Calculated properties

When ZrTiN$_{2}$ (No. 166) (-2.4% uniaxial strain along [11-20]) is calculated with GGA-PBE, the strain averaged over the two transverse directions is 0.618 %.
When ZrZnP (P-62m) (+2.4% uniaxial strain along [0001]) is calculated with GGA-PBE, the strain averaged over the two transverse directions is -0.805 %.
We ran GGA-PBE on Mn3Ir2Al3 (P-6m2) (-1% uniaxial strain along [0001]) and found that its strain averaged over the two transverse directions is 0.112 %.
We ran GGA-PBEsol on Cu$_{2}$InGaSe$_{4}$ (No. 82) (+3% uniaxial strain along [001]) and found that its strain averaged over the two transverse directions is -1.155 %.
When KLaHf$_{2}$O$_{6}$ (No. 121) (+1.5% uniaxial strain along [001]) is calculated with GGA-PBEsol, the strain averaged over the two transverse directions is -0.430 %.
We ran GGA-PBE on In$_{2}$GaAlO$_{6}$ (No. 146) (+1.2% uniaxial strain along [1-100]) and found that its strain averaged over the two transverse directions is -0.366 %.
When Ga$_{5}$AlN$_{6}$ (No. 146) (-1.6% uniaxial strain along [0001]) is calculated with GGA-PBE, the strain averaged over the two transverse directions is 0.310 %.
We ran GGA-PBEsol on HfTiN2 (P3m1) (-0.5% uniaxial strain along [1-100]) and found that its strain averaged over the two transverse directions is 0.125 %.